Calculated properties

## Y2MgNi2 (P4/mbm), spin-orbit: if heavy
linear response in r²SCAN results
electron-phonon coupling strength from r²SCAN with any correction for spin-orbit interaction: 0.42

## CuAl2Se4 (I-4), spin-orbit: if heavy
linear response in r²SCAN results
electron-phonon coupling strength from r²SCAN with any correction for spin-orbit interaction: 0.543

## NdCu4Be (P-6m2)
linear response in r²SCAN results
electron-phonon coupling strength from r²SCAN with any correction for spin-orbit interaction: 0.58

## La5RhGa2 (Pbam)
linear response in r²SCAN results
electron-phonon coupling strength from r²SCAN with any correction for spin-orbit interaction: 1.38

## SmCu2Si2 (I4/mmm)
linear response in r²SCAN results
electron-phonon coupling strength from r²SCAN with any correction for spin-orbit interaction: 0.23

## Y8C3OS4 (R-3m)
linear response in r²SCAN results
electron-phonon coupling strength from r²SCAN with any correction for spin-orbit interaction: 0.29

## Pd2In3 (P-3m1)
linear response in r²SCAN results
electron-phonon coupling strength from r²SCAN with any correction for spin-orbit interaction: 0.25

## CaPdIn4 (Cmcm)
linear response in r²SCAN results
electron-phonon coupling strength from r²SCAN with any correction for spin-orbit interaction: 0.37

## Sc3SiS2 (Immm)
linear response in r²SCAN results
electron-phonon coupling strength from r²SCAN with any correction for spin-orbit interaction: 0.23

## ScNbB3 (Cmcm)
linear response in r²SCAN results
electron-phonon coupling strength from r²SCAN with any correction for spin-orbit interaction: 0.32

## Sc2RhAl (Fm-3m), spin-orbit: if heavy
linear response in r²SCAN results
electron-phonon coupling strength from r²SCAN with any correction for spin-orbit interaction: 0.36

## Ca2Pd6Be (Fm-3m)
linear response in r²SCAN results
electron-phonon coupling strength from r²SCAN with any correction for spin-orbit interaction: 0.13